Calculated properties

| Crystal | Space group | Functional | Remark | Energy relative to the composition-weighted average of Co3Ge2Se2 and Co3Ge2S2 in their R-3m forms [meV per atom] |
|---|---|---|---|---|
| Co3 Ge2 S1 Se1 | R3m, #160 | DFT (PBEsol) | doubtful: the cell and its end members may not have kept one structure | -1.679 |